DFT results

compound; symmetry; case; theory; remark; result
Mg2GaAl2; P2/m, No. 10; (001) surface, 13.8 Å thick film; rMS-RPBEl; -; DOS within ~0.2 eV of EF 0.511 states/eV per atom
NaO2Cl; C2/c, No. 15; (100) surface, 14.5 Å thick film; DFT-HSE06; -; conduction band minimum below the vacuum level 1.6 eV
Ag3In; P6_3/mmc, No. 194; (0001) surface, 9.5 Å thick film; DFT-HSE06; doubtful: it includes the strain energy of another functional's geometry; E_surf 0.7 J/m2
SrCuP; P-6m2, No. 187; -; optB88-vdW; -; DOS within ~0.4 eV of EF 0.247 states/eV per atom
Ca3SiO; Imma; Se substituting for Si, 1 in 6; DFT (LDA); doubtful: it includes the strain energy of another functional's geometry; energy of substitution -0.8 eV
ZrI2Cl; Ama2, No. 40; Ta substituting for Zr (Ta_{Zr}), 1-in-8 replacement; MS-PBEl; doubtful: it includes the strain energy of another functional's geometry; energy of substitution 3.1 eV
Rb2KAs; P6_3/mmc, No. 194; -; DFT-PBEsol; -; bulk modulus B 13 GPa
CaZr2TeO8; Cmmm, No. 65; Y substituting for Ca (Y_{Ca}), 1-in-4 replacement; DFT-HSE06; doubtful: it includes the strain energy of another functional's geometry; energy of substitution -0.8 eV
rhodplumsite (Rh3Pb2S2); -; -; DFT-PBEsol; -; DOS within ~0.4 eV of EF 0.501 states/eV per atom
LiBa5Nb4O15; R-3m, No. 166; neutral O vacancy defect (Vac_{O}) (site 3 of 3), periodic cell with 25 atoms; DFT-r2SCAN; -; "average outward relaxation of the first-neighbor shell around the defect 0.056 Å; maximum atomic displacement in the host lattice 0.123 Å"
Al3PAs2; P6_3mc, No. 186; -; MACE-MPA-0 (machine-learned potential); without LO-TO splitting; highest phonon wavenumber at q = 0 (without LO–TO splitting) 395 cm^-1
Ti4MnSe8; F-43m, No. 216; (001) surface, 5.2 Å thick film; DFT-r2SCAN; -; E_surf 0.3 J/m2
AcSbOSe2; P4/nmm, No. 129; -; DFT (LDA); -; V/N 24 Å³/atom
Zn3Al; P4/mmm, No. 123; -; DFT-HSE06; doubtful: it includes the strain energy of another functional's geometry; E_f 0.1 eV atom⁻¹
LaYS2; R-3m, No. 166; neutral S vacancy defect (Vac_{S}), 28-atom simulation cell, with respect to the elemental phases; optB88-vdW; doubtful: it includes the strain energy of another functional's geometry; ΔEf 5.0 eV
ZrPt6Zn5; Cmmm, No. 65; (010) surface, 18.0 Å thick film; DFT-HSE06; -; DOS within ~0.2 eV of EF 0.308 states/eV per atom